First-principles data

We ran PET-OMAD-S (machine-learned potential) on a (110)-oriented surface of RuW₂Ta₃ [P4/mmm, tetragonal] (thickness t = 4.5 Å) and found that its surface energy per unit area is 2.88 J/m^2.
We ran r2SCAN+SOC on Sn substituting for In (next to 4 As) in In5AlP4As2 [P-4m2] (1 in 20) (remark: doubtful: it includes the strain energy of another functional's geometry) and found that its energy of substitution is 1.34 eV.
When a neutral vacancy on the S sublattice (VS) (site 2 of 2) in Sc₄SeS₃ [P6₃/mmc, hexagonal] (48-atom supercell, referenced to the pure elements) is calculated with PBEsol, the formation energy E_f is 4.36 eV.
We ran HSE03 on a (010)-oriented surface of Ga₃InN₂As₂ [Cm, monoclinic] (thickness t = 7.2 Å) (remark: doubtful: it includes the strain energy of another functional's geometry) and found that its surface energy per unit area is -0.18 J/m^2.
We ran HSE06 on a neutral Br vacancy in Cs2CuAuCl2Br4 [I4/mmm] (30-atom cell) and found that its calculated largest Eg near the Fermi energy is 2.122 eV, its calculated HOMO-LUMO gap is 0.934 eV, its total spin moment per cell is 1 Bohr magnetons and its largest local magnetic moment (spin contribution) is 0.522 Bohr magnetons.
We ran PBEsol on a neutral vacancy on the Al sublattice (VAl) (8-fold site) in Al₅Ni₄Ru [P4/m, tetragonal] (30-atom supercell, referenced to the pure elements) and found that its formation energy E_f is 2.79 eV.
We ran BEEF-vdW on Sc replacing Mg (ScMg) in Bi₂FeMgO₆ [R3, rhombohedral] (1 of 4 replaced) (remark: doubtful: it includes the strain energy of another functional's geometry) and found that its energy of substitution is -2.64 eV.
We ran HSE06 on the (110) surface of Ta4Nb2C5 [C2/m] (13.5 Å film) and found that its N(E) within ~0.2 eV of EF is 0.323 states/eV per atom.
We ran PBEsol on Ni₃PdPtFe₅ [P4mm, tetragonal] and found that its transverse wave speed cT in a polycrystalline solid is 3.119 km s⁻¹ and its elastic Debye temperature θD is 454.4 K.
We ran LDA on a neutral vacancy on the Cl sublattice (VCl) in RhAg₂Cl₆ [R-3, rhombohedral] (36-atom supercell, referenced to the pure elements) (remark: doubtful: it includes the strain energy of another functional's geometry) and found that its formation energy E_f is 1.99 eV.
When a (101)-oriented surface of BiMg₈ [I4/mmm, tetragonal] (thickness t = 12.1 Å) is calculated with PET-OMat-S (machine-learned potential), the surface energy per unit area is 0.60 J/m^2.
When Si replacing Ga (SiGa) in GaAlN₂ [P3m1, trigonal] (1 of 9 replaced) is calculated with r2SCAN, the a is 3.145 Å, the lattice parameter c is 5.097 Å, the mean distance between the dopant and its 4 nearest neighbours is 1.773 Å and the relative change in volume per atom is -0.025 %.
We ran r2SCAN on Co₂Fe₃Mn₂ [C2/m, monoclinic] and found that its calculated band gap is 0.00 eV.
We ran r2SCAN on a (10-11)-oriented surface of Co₆Nb₂Ta₅ [R-3m, rhombohedral] (thickness t = 4.2 Å) and found that its mean nearest-neighbour (NN) spacing is 2.498 Å, its separation of the film's two opposite outermost atomic planes is 3.481 Å and its shortest interatomic distance is 2.406 Å.
When NdScO4 [Cm] is calculated with r2SCAN, the volume per atom is 12.4 Å³/atom.
We ran PBEsol on Y2Ir2O7 [Fd-3m] and found that its N(E) within ~0.4 eV of EF is 0.423 states/eV per atom.
When Fr₃HBrF [C2/m, monoclinic] is calculated with PBEsol, the E_f is -1.44 eV atom⁻¹.
When Mo replacing Zr (MoZr) (3-fold site) in Zr₃GeN₂ [P6₃/mmc, hexagonal] (1 of 18 replaced) is calculated with HSE12s, the N(E) within ~0.4 eV of EF is 0.297 states/eV per atom.
When Ca replacing Ti (CaTi) in H-phase AlTi₂C (1 of 16 replaced) is calculated with PET-OMat-S (machine-learned potential), the energy of substitution is 3.20 eV.
When N₅S₅Cl [C2/c, monoclinic] is calculated with r2SCAN+D3(BJ), the calculated largest Eg near the Fermi energy is 1.487 eV and the calculated HOMO-LUMO gap is 1.487 eV.
We ran HSE06 on a (100) film of SrPdAl3 (about 13 Å thick, with Ga for the outermost Al) and found that its electron work function is 3.80 eV.
When a neutral vacancy on the Se sublattice (VSe) in Hg₃CdSe₃Te [R3m, rhombohedral] (32-atom supercell, referenced to the pure elements) is calculated with SevenNet-l3i5 (machine-learned potential), the formation energy E_f is 1.31 eV.
When a (100)-oriented surface of MoV₃ [Immm, orthorhombic] (thickness t = 9.0 Å) is calculated with SOGGA (remark: doubtful: it includes the strain energy of another functional's geometry), the surface energy per unit area is 3.28 J/m^2.
We ran HSE06 on a (11-20)-oriented surface of hexagonal perovskite VCsCl₃ (thickness t = 10.8 Å) (remark: not the ground state) and found that its conduction band minimum below the vacuum level is 1.95 eV.
When a (11-20)-oriented surface of SnIn₂SrO₆ [R-3, rhombohedral] (thickness t = 11.1 Å) is calculated with HISS+SOC (remark: doubtful: it includes the strain energy of another functional's geometry), the surface energy per unit area is 1.15 J/m^2.
When Os substituting for Ru (site 2 of 3) in Sr6Ru3O14 [P3] (1 in 6) is calculated with r2SCAN (remark: not the ground state), the a is 8.827 Å, the lattice parameter c is 5.307 Å, the mean distance between the dopant and its 4 nearest neighbours is 1.797 Å and the relative change in volume per atom is 0.770 %.
We ran PBEsol on Ga4Al2P3Sb3 [Cm] and found that its G_VRH is 37.87 GPa, its Hill-averaged Young's modulus is 95.22 GPa, its Poisson's ratio (Voigt–Reuss–Hill average) is 0.257 and its empirical-model Hv is 5.718 GPa.
When a neutral vacancy on the Al sublattice (VAl) in AlAu₅Mg₄ [P4/mmm, tetragonal] (supercell of 40 atoms) is calculated with r2SCAN, the N(E) within ~0.4 eV of EF is 0.258 states/eV per atom.
We ran rMS-RPBEl on the (001) surface of LaO3 [Cmcm] (8.3 Å film) and found that its conduction band minimum below the vacuum level is 3.23 eV.
When Bi substituting for Zn (site 2 of 6) in CdZn6S7 [R3m] (1 in 18) is calculated with r2SCAN, the energy of substitution is 3.30 eV.
We ran vdW-DF3-opt1 on a (110)-oriented surface of antifluorite Li₂O (thickness t = 14.6 Å) and found that its conduction band minimum below the vacuum level is 1.65 eV.
When a (10-10) film of YNb2B6 (about 14 Å thick ({11-20} on the underlying hexagonal axes), with Cr for the outermost Nb) is calculated with HISS, the magnetization M is 0.22 μB/atom.